Calculated properties

WMoS$_{4}$ (P$\bar{6}$m2, #187), uniaxially strained by +3.6% along [0001]
functional: PBE+D3(BJ)
strain energy: 3.285 meV per atom
uniaxial tensile stress (negative in compression): 1.690 GPa

B1 lead sulfide
functional: rVV10
computed bandgap: 0.44 eV
experiment: band gap 0.41 eV (direct)